a-Ga-Zn-O (cation ratio Ga:Zn = 2:1), Ga atom (neighbours O at 1.83, 1.85, 1.87 and 1.87 Å; nearest metal Ga at 2.88 Å), sample 4, generated by quenching, no defect introduced by HSE06 ΔSCF on r²SCAN geometries (remark: not checked against measurements; a learned potential made the glass) -> core-level Ga 2p binding-energy shift (relative to its element's mean in the defect-free film) 0.30 eV
near-surface diffusion of H deeper into Si/Ti-terminated TiSi(210), axes b < c < a, 1.0 H atoms/nm², from its most stable site on the surface to that up to 2.15 Å deep, no tunneling by BEEF-vdW + harmonic transition-state theory on rescaled rev-vdW-DF2 geometries and vibrations (remark: not checked against measurements) -> log10 of the rate constant in s⁻¹ (200 °C) 7.1, log10 of the rate constant in s⁻¹ (300 °C) 8.2, log10 of the rate constant in s⁻¹ (400 °C) 8.9
GeH₄/hydroxylated bixbyite In₂O₃(111), bridging OH density 3.4 nm⁻², non-dissociative adsorption, θ = 0.56 nm⁻² by HSE06-D3//r²SCAN+rVV10 (remark: not checked against measurements) -> adsorption energy (negative if bound) -0.47 eV
Ir_3 on Si(100)-(2×1) fully terminated by Cl at one Cl per dimer atom, best structure found, including reacted configurations by r²SCAN+rVV10 (remark: this method missed its lab check; may include a change of the surface itself; an atom lies within the surface; the lowest form lies wholly beneath the top layer; it reacts with the surface, and a lower structure may well be missing) -> energy per atom relative to the bulk metal 0.77 eV
bare Ta(110), reaction Ti(NMe2)3* → Ti(NMe2)2* + NMe2* (further dissociation; following Ti(NMe2)4 → Ti(NMe2)3* + NMe2*; the grafted Ti is bonded to three Ta of the surface), 1.23 nm² cell by rev-vdW-DF2//r²SCAN+rVV10 (remark: not checked against measurements; the starting surface has a lower form) -> reaction energy (to the product, at the best site found) 0.06 eV
second transition state in the aqueous cleavage of the Si-H bond of Si-H on the dimer of a nine-atom cage cut from Si(100) and capped with H (a cluster model of silicon) by HF2⁻ with NH4⁺, 3 further explicit waters, etchant at 1 mol/L, its parts already together, associative path; at this point: Si-H breaks and H transfer by ωB97M-V/SMD//B3LYP-D4 -> Si-H Wiberg bond order (bond to the leaving group) 0.35, intrinsic atomic orbital charge on the central Si 0.55 e, intrinsic atomic orbital charge on the leaving H -0.29 e
a-SiOCN (11 at.% H, Si₄₀O₄₀N₁₈C₁₀H₁₄ supercell), one CO molecule, at one cell's bottleneck, in a ring of 8 Si, 2 C, 1 N and 5 O atoms, centred 1.94 Å from the nearest atom of the undisturbed glass, closest contact C to H 2.32 Å by PBE0-D3(BJ) on r²SCAN+rVV10 geometries (remark: not checked against measurements; the glass is a bond-switching model; for the intact gas, which may also react with the glass) -> barrier to permeation (highest point of the easiest path through the glass, relative to the free gas) 0.94 eV, barrier to diffusion (highest point of the easiest path through the glass, relative to the lowest site) 1.34 eV
InGaZnO₄ in a low-density amorphous state at 5.53 g/cm³, O atom (bonded to 3 In and 1 Zn; 2.69 Å from the defect) at an O vacancy holding two H (charge 0; as two H on metals; the missing O was bonded to 3 In and 1 Ga; nearest metals Ga at 1.9 Å, In at 2.3 Å, In at 2.4 Å, In at 2.8 Å and Zn at 3.3 Å) by LAK on r²SCAN geometries (remark: such values missed their lab check; a learned potential made the glass; includes a lasting rearrangement of the glass) -> quadrupole coupling C_Q of ¹⁷O 2.91 MHz